At the r²SCAN level, Pt substituting for Ir in CuIrS2 (P21/m) (1 in 8) shows a unit-cell edge length a of 6.197 angstrom, a b of 3.586 angstrom, a lattice parameter c of 6.943 angstrom, a ⟨dNN⟩ (dopant site, 6-fold coordination) of 2.428 angstrom and a relative change in mean atomic volume of 0.238 %. According to r²SCAN, S incorporated on the Se sublattice (next to 3 Cd and 1 Zn) in monoclinic Cd₃ZnSe₂Te₂ (Pm) (sublattice concentration 1/8) has a unit-cell edge length a of 7.226 angstrom, a b of 4.392 angstrom, a lattice parameter c of 7.572 angstrom, a ⟨dNN⟩ (dopant site, 4-fold coordination) of 2.536 angstrom and a relative change in mean atomic volume of -0.794 %. At the r²SCAN level, monoclinic Co₃PtPd₂ (C2/m) shows a unit-cell edge length a of 11.16 angstrom, a b of 2.680 angstrom, a lattice parameter c of 5.461 angstrom, a calculated density of 12.27 g/cm3, an average nearest-neighbour interatomic distance of 2.562 angstrom and a β (conventional cell) of 104.4 degrees. At the r²SCAN level, orthorhombic Hf₃SiO₈ (Immm) (remark: doubtful: two programs disagree under PBEsol) shows a unit-cell edge length a of 6.175 angstrom, a b of 6.563 angstrom and a lattice parameter c of 6.627 angstrom.